Simulation summary

formula & system & method & remark & integrated IR absorption intensity per cell, summed over both in-plane polarisations [km/mol] \\
\hline
(0001)-oriented β-Si3N4 with 6.0 NH2 and 6.0 NH surface species per nm² & band of the symmetric N-H stretch of weakly hydrogen-bonded NH2 bonded to Hf and Si (one mode per cell) at the reacting site before the step N-HfCl2(NH2)* + NH3 → N-HfCl(NH2)2* + HCl (earlier: HfCl4 binds at N-H and loses Cl as HCl, then NH3 replaces the grafted group's Cl with NH2, releasing HCl), in-plane cell area of 1.5 nm² & PBEsol & not checked against measurements; rough, from few k-points & 85 \\